Np2Sb (P63/mmc) by DFT (r2SCAN) → theoretical energy gap 0.00 eV
TiIBr2 (Amm2) by hybrid DFT (HSE06) → theoretical energy gap 2.32 eV